DFT results

crystal; system; method; remark; initial-state O 1s binding-energy shift (relative to its element's mean in the defect-free film) [eV]; initial-state O 1s binding-energy shift (relative to the same atom without the defect) [eV]
low-density amorphous InGaZnO4 (5.24 g/cm³); "O atom (bonded to 1 Ga and 3 Zn; 2.61 Å from the defect) at an O vacancy holding one H (charge -1; as H on metal; the missing O was bonded to 1 Ga and 2 Zn; nearest metals Zn at 1.6 Å, Ga at 1.7 Å, Zn at 2.1 Å, Zn at 2.8 Å and Zn at 3.7 Å)"; r²SCAN; "not checked against measurements; a learned potential made the glass; it may ionize in a larger cell; metals trap two of the electrons, and in HSE06 such forms are almost never as stable as charge +1; without the cell's charged background, about 0.2 eV higher per unit of positive charge; with the core hole its sign may differ"; 0.43; 0.11
amorphous In-Ga-Zn oxide (In:Ga:Zn = 2:1:2); "O atom (bonded to 1 In, 1 Ga and 2 Zn; to 1 In and 2 Zn without the defect; 2.63 Å from the defect) at interstitial H (charge -1; as H on metal; nearest metals In at 1.9 Å, In at 2.0 Å, Zn at 3.1 Å, Zn at 3.3 Å and Zn at 3.5 Å)"; r²SCAN; "not checked against measurements; a learned potential made the glass; usually not the lowest form at this charge; includes a lasting rearrangement of the glass; without the cell's charged background, about 0.2 eV higher per unit of positive charge; with the core hole its sign may differ"; -0.18; -0.07
amorphous multicomponent oxide with In, Ga and Zn cations in a mole ratio of 2:1:3; "O atom (bonded to 1 In and 3 Zn; 3.59 Å from the defect) at an O vacancy (charge 0; the missing O was bonded to 2 In, 1 Ga and 1 Zn; nearest metals In at 1.9 Å, In at 2.2 Å, Ga at 2.4 Å, Zn at 3.0 Å and Zn at 3.4 Å)"; r²SCAN; "not checked against measurements; a learned potential made the glass; includes a lasting rearrangement of the glass; with the core hole its sign may differ"; 0.51; 0.02
amorphous multicomponent oxide with In, Ga and Zn cations in a mole ratio of 5:1:6; "O atom (bonded to 2 In and 1 Zn; 2.56 Å from the defect) at interstitial H (charge -1; as H on metal; nearest metals In at 2.1 Å, In at 2.2 Å, In at 2.2 Å, In at 2.9 Å and Zn at 2.9 Å)"; r²SCAN; "not checked against measurements; a learned potential made the glass; usually not the lowest form at this charge; without the cell's charged background, about 0.2 eV higher per unit of positive charge; with the core hole its sign may differ"; -0.23; -0.18
amorphous Ga2O3; "O atom (bonded to 4 Ga; 2.94 Å from the defect) at interstitial H (charge +1; as a hydroxyl; nearest metals Ga at 2.5 Å, Ga at 2.7 Å, Ga at 2.8 Å, Ga at 2.8 Å and Ga at 2.8 Å)"; r²SCAN; "not checked against measurements; a learned potential made the glass; without the cell's charged background, about 0.2 eV higher per unit of positive charge; with the core hole its sign may differ"; 0.33; 0.20
amorphous In-Ga-O with In:Ga = 1:1; "O atom (bonded to 2 In and 1 Ga; 2.54 Å from the defect) at interstitial H (charge +1; as a hydroxyl; nearest metals In at 2.6 Å, In at 2.7 Å, Ga at 2.8 Å, In at 2.8 Å and Ga at 2.9 Å)"; r²SCAN; "not checked against measurements; a learned potential made the glass; without the cell's charged background, about 0.2 eV higher per unit of positive charge; with the core hole its sign may differ"; -0.36; 0.06
amorphous multicomponent oxide with In, Ga and Zn cations in a mole ratio of 2:1:1; "O atom (bonded to 3 In and 1 Ga; 3.13 Å from the defect) at an O vacancy (charge 0; the missing O was bonded to 2 In and 1 Ga; nearest metals Ga at 1.6 Å, In at 1.7 Å, In at 2.2 Å, Zn at 3.8 Å and In at 3.9 Å)"; r²SCAN; "not checked against measurements; a learned potential made the glass; with the core hole its sign may differ"; 0.51; 0.12
amorphous In-Zn oxide (In:Zn = 1:3); "O atom (bonded to 2 In and 2 Zn; 3.54 Å from the defect) at an O vacancy (charge 0; the missing O was bonded to 2 In and 1 Zn; nearest metals Zn at 1.6 Å, In at 1.9 Å, In at 2.3 Å, Zn at 2.7 Å and Zn at 3.1 Å)"; r²SCAN; "not checked against measurements; a learned potential made the glass; it may ionize in a larger cell; with the core hole its sign may differ"; 0.14; -0.07
amorphous In-Ga-O with In:Ga = 1:2; "O atom (bonded to 3 In and 1 Ga; 3.43 Å from the defect) at an O vacancy (charge 0; the missing O was bonded to 2 In and 1 Ga; nearest metals Ga at 1.6 Å, In at 1.9 Å, In at 2.4 Å, Ga at 3.0 Å and Ga at 3.4 Å)"; r²SCAN; "not checked against measurements; a learned potential made the glass; with the core hole its sign may differ"; 0.14; -0.16
amorphous In-Ga-Zn oxide (In:Ga:Zn = 1:3:2); "O atom (bonded to 3 Ga; 2.72 Å from the defect) at interstitial H (charge +1; as a hydroxyl; nearest metals Ga at 2.3 Å, Zn at 2.4 Å, Ga at 3.3 Å, Zn at 3.3 Å and Zn at 3.4 Å)"; r²SCAN; "not checked against measurements; a learned potential made the glass; without the cell's charged background, about 0.2 eV higher per unit of positive charge; with the core hole its sign may differ"; 0.65; 0.07
amorphous In-Ga-Zn oxide (In:Ga:Zn = 1:4:1); "O atom (neighbours Ga at 1.83 Å (which has 4 O), Ga at 1.87 Å (4 O), Ga at 2.02 Å (6 O); 3.39 Å from the defect) at an O vacancy (charge +2; the missing O was bonded to 1 In and 2 Ga; nearest metals Ga at 2.6 Å, In at 2.7 Å, Ga at 3.1 Å, Ga at 3.3 Å and Zn at 3.4 Å)"; r²SCAN; "not checked against measurements; a learned potential made the glass; includes a lasting rearrangement of the glass; without the cell's charged background, about 0.2 eV higher per unit of positive charge; with the core hole its sign may differ"; 0.07; 0.37
amorphous multicomponent oxide with In, Ga and Zn cations in a mole ratio of 1:3:6; "O atom (bonded to 1 Ga and 2 Zn; to 2 Ga and 2 Zn without the defect; 3.97 Å from the defect) at an O vacancy (charge +2; the missing O was bonded to 1 Ga and 3 Zn; nearest metals Zn at 2.1 Å, Zn at 2.4 Å, Ga at 2.5 Å, Ga at 2.9 Å and Zn at 3.2 Å)"; r²SCAN; "not checked against measurements; a learned potential made the glass; the structure isn't a minimum in HSE06; includes a lasting rearrangement of the glass; without the cell's charged background, about 0.2 eV higher per unit of positive charge; with the core hole its sign may differ"; 0.07; -0.10
amorphous In-Zn oxide (In:Zn = 2:1); "O atom (bonded to 2 In and 1 Zn; 3.78 Å from the defect) at an O vacancy (charge 0; the missing O was bonded to 3 In; nearest metals In at 1.6 Å, In at 2.0 Å, In at 2.3 Å, In at 3.6 Å and In at 3.6 Å)"; r²SCAN; "not checked against measurements; a learned potential made the glass; it may ionize in a larger cell; with the core hole its sign may differ"; -0.17; -0.07
amorphous In-Ga-Zn oxide (In:Ga:Zn = 2:2:1); "O atom (bonded to 1 In and 2 Ga; 3.40 Å from the defect) at interstitial H (charge -1; as H on metal; nearest metals In at 1.9 Å, In at 2.0 Å, In at 2.8 Å, In at 3.1 Å and In at 3.4 Å)"; r²SCAN; "not checked against measurements; a learned potential made the glass; usually not the lowest form at this charge; without the cell's charged background, about 0.2 eV higher per unit of positive charge; with the core hole its sign may differ"; -0.39; -0.10
amorphous multicomponent oxide with In, Ga and Zn cations in a mole ratio of 2:3:1; "O atom (bonded to 1 In, 1 Ga and 1 Zn; 3.46 Å from the defect) at interstitial H (charge -1; as a hydroxyl; nearest metals Zn at 2.5 Å, Ga at 2.6 Å, In at 2.8 Å, In at 2.9 Å and In at 3.0 Å)"; r²SCAN; "not checked against measurements; a learned potential made the glass; metals trap two of the electrons, and in HSE06 such forms are almost never as stable as charge +1; includes a lasting rearrangement of the glass; without the cell's charged background, about 0.2 eV higher per unit of positive charge; with the core hole its sign may differ"; -0.21; -0.40